DFT results

crystal; space group; system; theory; remark; result
RhSi; Pnma; Co diffusion via vacancies, substitutional on the Rh site, paired with a Rh vacancy, b < a < c setting; r2SCAN; -; "Bader charge of Co (at the transition state) -0.32 e; magnetic moment of Co (at the transition state) 0.71 μB; relaxation volume (at the transition state) -1.6 Å³; shortest Co-Si distance (at the transition state) 2.29 Å; shortest Co-Rh distance (at the transition state) 2.63 Å"
clean monoclinic HfO2(-111) slab; -; "Co atom (in C12H10Co2O6; bonded to 6 C and Co) of reacted dicobalt hexacarbonyl tert-butylacetylene (rearranged), θ = 0.76 nm⁻²"; r2SCAN on r2SCAN+rVV10 geometries; "other products may be lower; less sure, as electrons probably drifted into a level that the hole pulls down"; "Bader charge of Co (with the core hole, counting its charge) 0.42 e; adsorbate's gain of Bader electrons with the core hole (which overstates the charge transfer) 0.21"
single interstitial Co atom in a-HfAl2O5; -; q = 0, average of the lowest-energy sites of the cells; r2SCAN; a learned potential made the glass; "Bader charge of Co 0.36 e; net spin moment 1 μB"
bare Co(0001) slab; -; "surface Co atom (bonded to 9 Co, and to Ru of the adsorbate; 0.1 Å above the adsorbate-free surface's top heavy atom; one of 2 alike) beside intact adsorbed (benzene)(1,3-cyclohexadiene)ruthenium, θ = 1.19 nm⁻²"; r2SCAN on r2SCAN+rVV10 geometries; partly dissociated, with a bond stretched by over 18%; "Bader charge of Co (ground state) -0.01 e; Bader charge of Co (with the core hole, counting its charge) -0.11 e; local spin moment of Co (ground state) 1.88 μB; local spin moment of Co (with the core hole) 0.52 μB"
NbSi2; P6_222; point defect Co_{Nb}; r2SCAN; -; "Bader charge of Co -0.01 e; magnetic moment of Co 1.02 μB; relaxation volume -6.9 Å³; shortest Co-Si distance 2.54 Å; shortest Co-Nb distance 3.25 Å"
RhAl; Pm-3m; Co diffusion via vacancies, substitutional on the Rh site, paired with V_Rh; r2SCAN; -; "Bader charge of Co (in the lowest state) -1.21 e; magnetic moment of Co (in the lowest state) 1.16 μB; relaxation volume (in the lowest state) -6.5 Å³; shortest Co-Al distance (in the lowest state) 2.53 Å; shortest Co-Rh distance (in the lowest state) 2.97 Å"